{"compound": "Al3Ga2N3P2", "space_group": "R3m", "system": "substitutional Ge on the P site (next to 1 Al and 3 Ga), site fraction 1/8", "method": "LDA", "N(E) within ~0.4 eV of EF [states/eV per atom]": 0.118}
{"compound": "titanium molybdenum germanide Ti3MoGe8", "space_group": "Pm", "method": "rVV10", "computed VBM–CBM gap [eV]": 0.00}
{"compound": "magnesium cadmium zinc selenide MgCdZn2Se4", "space_group": "Pmm2", "system": "substitutional Hg on the Mg site, site fraction 1/4", "method": "DD-r2SCANH", "computed maximum gap around the Fermi energy [eV]": 2.522, "computed ε(lowest unoccupied) − ε(highest occupied) [eV]": 2.522}
{"compound": "La4Y4Sc intermetallic", "space_group": "I4/mmm", "system": "(001) facet, d_slab = 7.6 Å", "method": "GGA-PBEsol", "computed VBM–CBM gap [eV]": 0.00}